Within SevenNet-l3i5 (machine-learned potential), monoclinic Hf1 N4 Sn1 Sr2 (space group C2/m) is found to have a Hill shear modulus of 78.78 GPa and an E_VRH of 198.4 GPa. InGaAsBi (space group Pmm2) (on the lattice of InGaAsSb) was studied in DFT-PBEsol, where its Hill shear modulus equals 19.46 GPa, its E_VRH equals 52.64 GPa, its Hill-averaged Poisson ratio equals 0.352, its longitudinal sound velocity v_l (polycrystalline) equals 3.533 km/s, its polycrystalline transverse sound velocity equals 1.686 km/s and its θ_D^el equals 185.0 K.